Calculated properties

When YNi₂In₃ (#63) is calculated with r2SCAN meta-GGA, the In 5p orbital occupancy per atom is 2.2 and the normalized first moment of the occupied In 5p projected density of states about E_F is -3.39 eV.
We ran r2SCAN meta-GGA on K₃Ge₂Nb₃O₁₃ (#189) and found that its r2SCAN gap without SOC is 3.01 eV.
When NbW₅Mo₆ (#71) is calculated with r2SCAN meta-GGA, the imaginary part of the interband dielectric function at 3 eV is 24 and the imaginary part of the interband dielectric function at 5 eV is 24.
When EuIrGe₃ (#107) is calculated with r2SCAN meta-GGA, the Ge 4s orbital occupancy per atom is 1.4, the normalized first moment of the occupied Ge 4s projected density of states about E_F is -8.66 eV, the Ge 4p orbital occupancy per atom is 2.6 and the normalized first moment of the occupied Ge 4p projected density of states about E_F is -3.56 eV.